DFT results

| compound | symmetry | method | remark | enthalpy of mixing ΔH_mix from the P-31m end members SrTa2O6 and SrTa2S6 [meV atom⁻¹] |
|---|---|---|---|---|
| Ta2SrS4O2 | No. 5 | PBEsol | doubtful: the cell and its end members may not have kept one structure | -7.389 |